Simulation summary

r2SCAN+rVV10 predicts that the reaction SiMe3(NEt2) → SiMe3* + NEt2* (SiMe3(NEt2) = (diethylamino)trimethylsilane) on bare Cu(111) (0.88 nm² cell) (remark: crowded by its periodic images) has a Bader charge of the reacting Cu atom at the transition state of 0.22 e, a Bader charge of the reacting Si atom at the transition state of 2.32 e and a Bader charge of the reacting N atom at the transition state of -1.12 e.